Interstitial Ta (Taᵢ) in baddeleyite-type hafnia (charge 0, spin 1/2, about C1 symmetry, nucleus: Hf with 7 O at 2.02 to 2.23 Å, 3.35 Å from the atom with the most spin) was studied in PBEsol on HSE06 geometries, where its net spin on the atom (in its Voronoi cell) equals 0.002 electrons. Ag on Si's site in alpha-quartz SiO2 in P3221 (charge 0, spin 1/2, about C2 symmetry, nucleus: Si with 4 O at 1.61 to 1.62 Å, 4.13 Å from the atom with the most spin, mean of 2 alike) was studied in PBEsol on HSE06 geometries (remark: HSE06, which gave the structure, may spread the hole too far), where its net spin on the atom (in its Voronoi cell) equals 0.001 electrons. Within PBEsol on HSE06 geometries, substitutional Au adjacent to interstitial H (Au_Si–Hᵢ) in silicon (Si) (charge +1, spin 1/2, about C1 symmetry, nucleus: Si with 4 Si at 2.35 to 2.36 Å, 3.78 Å from the atom with the most spin) is found to have a net spin on the atom (in its Voronoi cell) of 0.027 electrons. A B-on-C substitution adjacent to a C self-interstitial (B_C–Cᵢ) in 4H-silicon carbide (4H polytype, charge 0, spin 1/2, on the quasi-cubic site of C, about Cs symmetry, nucleus: C with 4 Si at 1.84 to 1.91 Å, 2.62 Å from the atom with the most spin, mean of 2 alike) was studied in r²SCAN on HSE06 geometries (remark: this charge is never the stable one), where its net spin on the atom (in its Voronoi cell) equals 0.028 electrons. Al on Si's site next to interstitial H in β-Si3N4 in P63/m (charge -1, spin 1/2, about Cs symmetry, nucleus: Si with 4 N at 1.73 to 1.74 Å, 2.74 Å from the atom with the most spin) was studied in DD-PBE0 on HSE06 geometries (remark: this charge is never the stable one), where its net spin on the atom (in its Voronoi cell) equals -0.001 electrons. A Cu-on-Hf substitution (CuHf) in HZO (HfZrO₄) in Pc, no. 7 (polar orthorhombic phase, Hf and Zr in alternate (001) planes, charge +2, spin 3/2, about C1 symmetry, nucleus: Zr with 7 O at 2.02 to 2.27 Å, 4.8 Å from the atom with the most spin) was studied in PBEsol on HSE06 geometries (remark: a lower, rearranged state exists), where its net spin on the atom (in its Voronoi cell) equals -0.012 electrons. Within hybrid DFT (HSE06), a Hf-on-In substitution adjacent to a Zn-site vacancy (HfIn–VZn) in IGZO (InGaZnO₄) in P2/m, no. 10 (Ga and Zn ordered in rows, charge 0, spin 1/2, on the In site with 6 O at a mean 2.19 Å, about C1 symmetry, nucleus: Ga with 4 O at 1.84 to 1.88 Å, 2.42 Å from the atom with the most spin) (remark: this charge is never the stable one) is found to have a net spin on the atom (in its Voronoi cell) of -0.005 electrons, a net s spin on the atom (in its PAW sphere) of -0.003 electrons, a net p spin on the atom (in its PAW sphere) of -0.005 electrons and a net d spin on the atom (in its PAW sphere) of 0.002 electrons. Within hybrid DFT (HSE06), interstitial C (Cᵢ) in zinc-blende SiGe (an ordered alloy, charge +1, spin 1/2, about C2v symmetry, nucleus: Si with 4 Ge at 2.38 to 2.40 Å, 6.94 Å from the atom with the most spin, mean of 4 alike) (remark: sensitive to the k-mesh) is found to have a net spin on the atom (in its Voronoi cell) of 0.003 electrons. Within hybrid DFT (HSE06), an O-on-N antisite defect adjacent to a Si-site vacancy (ON–VSi) in sinoite (disilicon dinitride oxide) (charge -2, spin 1/2, about C1 symmetry, nucleus: Si with 2 O at 1.65 to 1.67 Å and 2 N at 1.66 to 1.75 Å, part of the defect, 1.66 Å from the atom with the most spin) is found to have a net spin on the atom (in its Voronoi cell) of 0.010 electrons, a net s spin on the atom (in its PAW sphere) of -0.002 electrons, a net p spin on the atom (in its PAW sphere) of -0.002 electrons and a net d spin on the atom (in its PAW sphere) of 0.008 electrons. Interstitial N (Nᵢ) in gallium(III) arsenide (GaAs) (charge 0, spin 1/2, about C2v symmetry, nucleus: Ga with 4 As at 2.46 to 2.49 Å, 6.28 Å from the atom with the most spin, mean of 2 alike) was studied in PBEsol on HSE06 geometries, where its net spin on the atom (in its Voronoi cell) equals 0.008 electrons. Within r²SCAN on HSE06 geometries, Cl on C's site in C in Fd-3m (charge -1, spin 1, about C2v symmetry, nucleus: C with 4 C at 1.53 to 1.56 Å, 2.56 Å from the atom with the most spin, mean of 4 alike) is found to have a net spin on the atom (in its Voronoi cell) of 0.012 electrons. A P self-interstitial (Pᵢ) in indium(III) phosphide (InP) (charge 0, spin 1/2, about Cs symmetry, nucleus: P with 1 P at 2.13 Å and 3 In at 2.45 to 2.94 Å, part of the defect and with the most spin) was studied in r²SCAN on HSE06 geometries, where its net spin on the atom (in its Voronoi cell) equals 0.548 electrons. Within PBEsol on HSE06 geometries, interstitial H in HfSiO4 in I41/amd (charge 0, spin 1/2, about C2 symmetry, nucleus: Hf with 8 O at 2.11 to 2.26 Å, 3.23 Å from the atom with the most spin, mean of 2 alike) (remark: this charge is never the stable one) is found to have a net spin on the atom (in its Voronoi cell) of 0.004 electrons.